formula  symmetry  case  functional  remark  result
Sr2Zn3Cd5  P-4m2  -  r2SCAN  -  density of states within about 0.2 eV of the Fermi energy 0.515 states/eV per atom
VTi2C2  P63/mmc, hexagonal  -  LDA  -  density of states within about 0.2 eV of the Fermi energy 0.491 states/eV per atom
Cr2B (dichromium boride)  I4/mcm, tetragonal  -  MS-PBEl  -  density of states within about 0.2 eV of the Fermi energy 0.722 states/eV per atom
FeCoPtNi  Pmmm  -  r2SCAN  -  density of states within about 0.2 eV of the Fermi energy 0.497 states/eV per atom; avg. Fermi velocity v_F 4.751 10⁵ m/s; spin polarisation near the Fermi level -42.43 %; maximum local spin moment 3.130 μ_B
Ca2Ni2O5  P4/mmm, tetragonal  -  PBEsol  -  density of states within about 0.2 eV of the Fermi energy 0.652 states/eV per atom
Co2Sn3  P63/mmc, hexagonal  -  PBEsol  -  density of states within about 0.2 eV of the Fermi energy 0.738 states/eV per atom
ε-dititanium nitride  P42/mnm, tetragonal  ε_biax = -2.4% in the (100) plane  rVV10  doubtful: the average over energy may be far from the value at the Fermi level itself, and can even change the other way  density of states within about 0.2 eV of the Fermi energy 0.502 states/eV per atom
LaCeNi2Bi2  P-4m2  -  PBEsol  doubtful  density of states within about 0.2 eV of the Fermi energy 1.377 states/eV per atom
Mg2SnHg2S5  R3m  at 8 GPa  BEEF-vdW  -  density of states within about 0.2 eV of the Fermi energy 0.145 states/eV per atom
TiMoN2  Pmm2, orthorhombic  -  HSE06  -  density of states within about 0.2 eV of the Fermi energy 0.021 states/eV per atom
ScRuSn5  P4/mmm, tetragonal  -  vdW-DF2  -  density of states within about 0.2 eV of the Fermi energy 0.644 states/eV per atom
Hf3ScBi2  P-4m2, tetragonal  -  HSE06  -  density of states within about 0.2 eV of the Fermi energy 0.545 states/eV per atom
Co3Zn2B2  Cmmm, orthorhombic  -  HISS  doubtful: the cell isn't fully relaxed  density of states within about 0.2 eV of the Fermi energy 0.141 states/eV per atom; spin polarisation near the Fermi level 27.34 %; maximum local spin moment 1.878 μ_B
In3GaSb4  R-3m, rhombohedral  -  r2SCAN  -  density of states within about 0.2 eV of the Fermi energy 0.591 states/eV per atom
TaMn2Ga  P4/mmm, tetragonal  ε_biax = +1.2% in the (001) plane  rMS-RPBEl  -  density of states within about 0.2 eV of the Fermi energy 0.519 states/eV per atom; avg. Fermi velocity v_F 2.471 10⁵ m/s; spin polarisation near the Fermi level -87.50 %; maximum local spin moment 1.238 μ_B; E_strain 1.283 meV/atom; average in-plane normal stress (+ tensile, − compressive) 1.150 GPa
Sr2ZnGeN  P21/m, monoclinic  -  r2SCAN  -  density of states within about 0.2 eV of the Fermi energy 0.521 states/eV per atom; modulus of rigidity (Hill average) 28.63 GPa; isotropic Young's modulus in the Voigt–Reuss–Hill (VRH) scheme 72.43 GPa; Voigt-Reuss-Hill Poisson ratio ν_VRH 0.265; polycrystalline P-wave velocity 4.377 km s⁻¹; polycrystalline transverse sound velocity 2.475 km s⁻¹
WV2Se4Te2  P3m1, trigonal  NM calculation  LDA  -  density of states within about 0.2 eV of the Fermi energy 0.944 states/eV per atom
Re2Ag  Fmmm, orthorhombic  -  WC  -  density of states within about 0.2 eV of the Fermi energy 0.628 states/eV per atom; avg. Fermi velocity v_F 6.601 10⁵ m/s
TaAlGe  I4mm, tetragonal  constrained to the WAlGe lattice  MS-B86bl  -  density of states within about 0.2 eV of the Fermi energy 0.736 states/eV per atom; avg. Fermi velocity v_F 3.833 10⁵ m/s
D019 Ti3In  P63/mmc  -  MS1  -  density of states within about 0.2 eV of the Fermi energy 0.902 states/eV per atom
ZrPt6Cu  P4/mmm, tetragonal  at 16 GPa  vdW-DF-C09  -  density of states within about 0.2 eV of the Fermi energy 0.803 states/eV per atom
Co2RhNi2Al5  P4mm, tetragonal  -  AM05+SOC  doubtful  density of states within about 0.2 eV of the Fermi energy 0.560 states/eV per atom; maximum local spin moment 0.261 μ_B
Fe3CoMn2  C2/m, monoclinic  -  HSEsol  -  density of states within about 0.2 eV of the Fermi energy 0.396 states/eV per atom; spin polarisation near the Fermi level -48.85 %; maximum local spin moment 3.519 μ_B
Ru (elemental ruthenium)  -  ε_biax = +1.6% in the (0001) plane  r2SCAN  -  density of states within about 0.2 eV of the Fermi energy 0.788 states/eV per atom; avg. Fermi velocity v_F 6.912 10⁵ m/s; E_strain 13.43 meV/atom; average in-plane normal stress (+ tensile, − compressive) 9.925 GPa